DFT results

With GGA-PBEsol, we obtain for Al₂ClF₅ (No. 139) (remark: doubtful) a direction-averaged hole mass mh (harmonic mean) of 1.717 m_e.

With r²SCAN, we obtain for spinel hafnium(IV) nitride a direction-averaged hole mass mh (harmonic mean) of 0.650 m_e.

With GGA-PBE, we obtain for CaGe₂Sn₃O₆ (No. 8) a direction-averaged hole mass mh (harmonic mean) of 1.782 m_e.

Calculations on In₂Ga₂AlP₂As₃ (No. 8) with r²SCAN yield a direction-averaged hole mass mh (harmonic mean) of 0.177 m_e and a ΔE_mix vs. Cm In₄AlP₂As₃ and Cm Ga₄AlP₂As₃ of 13.18 meV atom⁻¹.

With r²SCAN, we obtain for Sr₂BrCl₂I (No. 187) a direction-averaged hole mass mh (harmonic mean) of 2.196 m_e.

Calculations on Mg₂SiGeN₄ (No. 7) with GGA-PBEsol yield a direction-averaged hole mass mh (harmonic mean) of 1.661 m_e.

Calculations on HfPtS₂Se₂ (No. 6) with GGA-PBEsol yield a direction-averaged hole mass mh (harmonic mean) of 0.785 m_e.

Calculations on Ag₄SeSO₈ (No. 22) with GGA-PBEsol yield a direction-averaged hole mass mh (harmonic mean) of 1.231 m_e and a ΔE_mix vs. Fddd Ag₂SO₄ and Fddd Ag₂SeO₄ of 1.893 meV atom⁻¹.

Calculations on MnBi2Se2Te2 (R3m) with PBE+D3(BJ) yield a direction-averaged hole mass mh (harmonic mean) of 0.135 m_e and a largest atomic spin magnetic moment of 4.210 μB.

With rev-vdW-DF2, we obtain for an atomically thin sheet of aluminum chloride (AlCl₃) (No. 12) (1 layer) (remark: doubtful) a direction-averaged hole mass mh (harmonic mean) of 1.970 m_e.

With r2SCAN+D3(BJ)-ATM, we obtain for Cs₄SnGeI₇Cl₅ (No. 1) (remark: doubtful) a direction-averaged hole mass mh (harmonic mean) of 0.853 m_e.

With r²SCAN, we obtain for an atomically thin sheet of PbBi₂Te₄ a direction-averaged hole mass mh (harmonic mean) of 0.280 m_e.

Calculations on Y₄HfTi₂SnO₁₄ (No. 12) with GGA-PBE (remark: doubtful) yield a direction-averaged hole mass mh (harmonic mean) of 1.178 m_e.

Calculations on ZrSnSe₄ (No. 82) with GGA-PBEsol (remark: doubtful) yield a direction-averaged hole mass mh (harmonic mean) of 0.641 m_e.

With GGA-PBE, we obtain for Ti₂SiGeN₄O₂ (No. 1) (remark: doubtful) a direction-averaged hole mass mh (harmonic mean) of 1.783 m_e.

With PBE+D3(BJ), we obtain for Al₆As₄BiSb (No. 21) a direction-averaged hole mass mh (harmonic mean) of 0.177 m_e.

With vdW-DF2, we obtain for an atomically thin sheet of rhombohedral molybdenum disulfide (2 layers) a direction-averaged hole mass mh (harmonic mean) of 1.052 m_e.

With PBE+D3(BJ), we obtain for an atomically thin sheet of InGaSeTe (No. 160) (2 layers) a direction-averaged hole mass mh (harmonic mean) of 1.684 m_e.

With PBE+D3(BJ), we obtain for an atomically thin sheet of InTeI (No. 14) (1 layer) a direction-averaged hole mass mh (harmonic mean) of 0.790 m_e.

With GLLB-SC, we obtain for an atomically thin sheet of ordered WSe₁.₅S₀.₅ (No. 8) (2 layers) (remark: doubtful) a direction-averaged hole mass mh (harmonic mean) of 1.093 m_e.

Calculations on BaSrH3NSe6 (P-62c) with LAK (remark: doubtful: the gap is so narrow that the bands may be inverted) yield a direction-averaged hole mass mh (harmonic mean) of 0.978 m_e.

Calculations on CsRbPtI₆ (No. 216) with LAK (remark: doubtful) yield a direction-averaged hole mass mh (harmonic mean) of 0.877 m_e.

Calculations on Hf₂Ge₃SiN₈ (No. 6) with GGA-PBE (remark: doubtful) yield a direction-averaged hole mass mh (harmonic mean) of 1.611 m_e.

Calculations on Y₂ScGaN₄ (No. 160) with r2SCAN+rVV10 yield a direction-averaged hole mass mh (harmonic mean) of 0.600 m_e.

Calculations on Sc3Ga5BAl3N12 (P31m) with GGA-PBEsol yield a direction-averaged hole mass mh (harmonic mean) of 0.783 m_e, a VRH shear modulus G of 68.99 GPa, a Hill-averaged Young's modulus of 183.7 GPa, a max. Γ phonon freq. (computed cell) of 787.5 cm^-1, a ΔE_mix vs. P3m1 ScGa₂AlN₄ and P3m1 ScB₂AlN₄ of -4.904 meV atom⁻¹ and a Poisson's ratio from the Hill-averaged bulk and shear moduli of 0.332.

Calculations on Zr₃SnC₄ (No. 215) with WC yield a direction-averaged hole mass mh (harmonic mean) of 0.938 m_e.

With LDA, we obtain for Cs₂CdClF₃ (No. 71) a direction-averaged hole mass mh (harmonic mean) of 0.892 m_e.

Calculations on MgZnCd₆S₃Se₅ (No. 8) with r²SCAN yield a direction-averaged hole mass mh (harmonic mean) of 0.387 m_e.

Calculations on an atomically thin sheet of HfSSe (No. 156) (1 layer) with LDA yield a direction-averaged hole mass mh (harmonic mean) of 0.184 m_e.

Calculations on Sc₂AlN₃ (No. 12) with GGA-PBEsol yield a direction-averaged hole mass mh (harmonic mean) of 0.398 m_e.

Calculations on BaAl₂TiO₆ (No. 148) with GGA-PBE (remark: doubtful) yield a direction-averaged hole mass mh (harmonic mean) of 1.671 m_e.

With GGA-PBEsol, we obtain for In2Al2GaAs4Sb (Cm) a direction-averaged hole mass mh (harmonic mean) of 0.077 m_e and a ΔE_mix vs. Cm In₂Ga₃As₄Sb and Cm In₂Al₃As₄Sb of 8.282 meV atom⁻¹.